Simulation summary

formula  space group  system  method  remark  result
Nb₂Si₃C₅  I4̄m2, #119  -  DFT (LDA)  -  density of states N(E) averaged over approximately E_F ± 0.2 eV 0.269 states/eV per atom
PdNO₂F₆  Cmmm, #65  -  MN15-L  -  density of states N(E) averaged over approximately E_F ± 0.2 eV 0.517 states/eV per atom; spin polarisation in the vicinity of the Fermi level -93.32 %; largest atomic spin magnetic moment 0.408 μ_B
Bi-IV  Cmce  -3% uniaxial strain along [010]  optB88-vdW  -  density of states N(E) averaged over approximately E_F ± 0.2 eV 0.553 states/eV per atom
Ca₅Pt₄  C2/m, #12  +2.25% biaxial strain in the (001) plane  DFT-PBEsol  doubtful: the k-mesh, or the interpolation on it, may be too coarse  density of states N(E) averaged over approximately E_F ± 0.2 eV 0.317 states/eV per atom